crystal	case	functional	remark	standard ΔG at 25 °C [kJ/mol]
aqueous conversion of [Zn(C2H3O2)3(H2O)3]⁻ (octahedral, singlet, ligand bound by 3 carboxyl O) to [Zn(C2H3O2)3(H2O)2]⁻ (trigonal bipyramidal, singlet, ligand bound by 3 carboxyl O)	balanced by liquid water; ligand, in any protonation state: acetate	PBE0-D3(BJ)/SMD//B3LYP-D4 with no outer waters	not checked against measurements	-14.5
the aqueous conversion of [Ga(C10H13N2O8)(H2O)] (octahedral, singlet, ligand bound by 2 amine N and 3 carboxyl O, protonated at carboxyl O) to [Ga(C10H13N2O8)] (octahedral, singlet, ligand bound by 2 amine N and 4 carboxyl O, protonated at carboxyl O)	balanced by liquid water; ligand, in any protonation state: ethylenediaminetetraacetate	ωB97M-V/SMD//B3LYP-D4 with no outer waters	not checked against measurements	-2.0
aqueous conversion of [Ca(C6H5O7)(OH)(H2O)3]²⁻ (distorted capped trigonal prismatic, singlet, ligand bound by 1 alcohol OH and 2 carboxyl O, protonated at coordinated alcohol O) to [Ca(C6H5O7)(OH)(H2O)2]²⁻ (octahedral, singlet, ligand bound by 1 alcohol OH and 2 carboxyl O, protonated at coordinated alcohol O)	balanced by liquid water; ligand, in any protonation state: citrate	r2SCAN-D4/SMD//B3LYP-D4 with no outer waters	not checked against measurements	20.9
aqueous conversion of [In(C3H4N2)2(OH)(H2O)3]²⁺ (octahedral, singlet, ligand bound by 2 ring N, protonated at ring N ×2) to [In(C3H4N2)2(OH)(H2O)4]²⁺ (pentagonal bipyramidal, singlet, ligand bound by 2 ring N, protonated at ring N ×2)	balanced by liquid water; ligand, in any protonation state: imidazole	ωB97M-V/SMD//B3LYP-D4 with no outer waters	not checked against measurements	23.5
aqueous conversion of [Sn(HPO4)(OH)(H2O)]⁻ (distorted trigonal pyramidal, singlet, ligand bound by 1 phosphoryl O, protonated at phosphoryl O) to [Sn(H2PO4)(OH)2]⁻ (trigonal pyramidal, singlet, ligand bound by 1 phosphoryl O, protonated at phosphoryl O ×2)	balanced by liquid water; ligand, in any protonation state: phosphate	LC-ωPBE-D3(BJ)/SMD//B3LYP-D4 with no outer waters	not checked against measurements	-4.8
aqueous conversion of [InI2(H2O)4]⁺ (distorted octahedral, singlet) to [InI2(H2O)3]⁺ (trigonal bipyramidal, singlet)	H₂O(l) used to balance the equation	r2SCAN-D4/SMD//B3LYP-D4 with no outer waters	not checked against measurements	12.9
aqueous conversion of [Ce(C2H3O3)(H2O)7]²⁺ (dodecahedral, doublet, ligand bound by 1 carboxyl O, protonated at alcohol O) to [Ce(C2H3O3)(H2O)8]²⁺ (tricapped trigonal prismatic, doublet, ligand bound by 1 carboxyl O, protonated at alcohol O)	balanced by liquid water; ligand, in any protonation state: glycolate	ωB97M-V/SMD//B3LYP-D4 with 12 explicit outer waters and a learned potential's vibrations	not checked against measurements; unsure by about 10 kJ/mol	19.0
aqueous conversion of [Ge(C2H2O3)(OH)4]²⁻ (octahedral, singlet, ligand bound by 1 alcohol O and 1 carboxyl O) to [Ge(C2H2O3)(OH)4]²⁻ (trigonal bipyramidal, singlet, ligand bound by 1 alcohol O)	ligand, in any protonation state: glycolate	r2SCAN-D4/SMD//B3LYP-D4 with no outer waters	not checked against measurements	14.0